Simulation summary

When a free-standing (111) film of 3 cation layers cut from non-polar orthorhombic (Pbcn) Hf0.5Zr0.5O2 (indexed on a 4.9 × 5.7 × 5.2 Å cell, Hf and Zr in alternate planes, bare) is calculated with r2SCAN+rVV10 (remark: not checked against measurements; it may have no barrier to the lower form; only metastable), the mean cation Bader charge Q_B in cation layer 1 from the higher-vacuum-level side is 2.62 e, the mean cation Bader charge Q_B in cation layer 2 from the higher-vacuum-level side is 2.68 e and the mean cation Bader charge Q_B in cation layer 3 from the higher-vacuum-level side is 2.62 e.

We ran r2SCAN+rVV10 on a free-standing (001) film of 6 cation layers cut from tetragonal (P42/nmc) ZrO2 (indexed on a 3.6 × 3.6 × 5.2 Å cell, with 1 × (O replaced by 2 Cl) on each face per 26 Å² cell) (remark: not checked against measurements; it may have no barrier to the lower form; only metastable) and found that its mean Bader charge of the cations in cation layer 1, counted inward from the surface and averaged over the two faces is 2.56 e, its mean Bader charge of the cations in cation layer 2, counted inward from the surface and averaged over the two faces is 2.69 e and its mean Bader charge of the cations in cation layer 3, counted inward from the surface and averaged over the two faces is 2.69 e.

When a vacuum-separated HfO2 (011) slab containing 12 cation planes and constructed from the non-centrosymmetric orthorhombic structure (space group Pca2_1) (P along [001], double-sided H2O adsorption (3 per face) with 1 H⁺ removed at P+ and re-adsorbed at P−, all per 37 Å² cell) is calculated with r2SCAN+rVV10 (remark: not checked against measurements), the average Bader charge per cation in cation layer 1 from the P+ surface is 2.66 e, the average Bader charge per cation in cation layer 2 from the P+ surface is 2.67 e, the average Bader charge per cation in cation layer 3 from the P+ surface is 2.66 e, the average Bader charge per cation in cation layer 4 from the P+ surface is 2.66 e, the average Bader charge per cation in cation layer 5 from the P+ surface is 2.66 e and the average Bader charge per cation in cation layer 6 from the P+ surface is 2.66 e.